Simulation summary

At the GGA-PBEsol level, the band of the skeletal bend at C bonded to four Si (mixed with the motion of the slab's own bonds; symmetric Si-C stretch of C bonded to four Si; one mode per cell) at the reacting site after the step SiH2Cl2(g) → SiHCl2* + H* (at the two atoms of one dimer (bare Si and bare C)) on clean Si(001)-2×1 (2.4 nm² cell) (remark: not checked against measurements; the product may have lower forms) shows an infrared band strength per cell for out-of-plane polarisation of 0.0 km/mol.
According to r²SCAN+rVV10, the band of the Zn-O stretch of O bonded to two Hf and Zn (mixed with the motion of the slab's own bonds; 2 modes per cell) at the reacting site after the step O-H* + ZnEt2 → O-ZnEt* + C2H6 on hydroxylated monoclinic HfO2(-111), with 2.3 terminal OH and 2.3 bridging OH per nm² (1.3 nm² cell) (remark: not checked against measurements; the product may have lower forms; less sure, as it couples to atoms that were held) has an infrared band strength per cell for out-of-plane polarisation of 52 km/mol.
At the GGA-PBEsol level, the band of the Mo-O stretch of O bonded to Ge and Mo (mixed with the Ge-O stretch of O bonded to Ge and Mo; one mode per cell) at the reacting site after the step O-H* + MoO2Cl2 → O-MoO2Cl* + HCl on Ge(100)-(2×1), with one OH and one H on each dimer, and every OH on the same side of the row (1.3 nm² cell) (remark: not checked against measurements; the product may have lower forms) shows an infrared band strength per cell for out-of-plane polarisation of 59 km/mol.
At the r²SCAN+rVV10 level, the band of the Si-C stretch of CH3 bonded to Si (mixed with the motion of the slab's own bonds; 4 modes per cell) on amorphous SiO2 with 4.1 Si-CH3 per nm² (A$_{cell}$ = 1.5 nm²) (remark: not checked against measurements; one small patch, and a learned potential made the glass; less sure, as it couples to atoms that were held) shows an infrared band strength per cell for out-of-plane polarisation of 92 km/mol.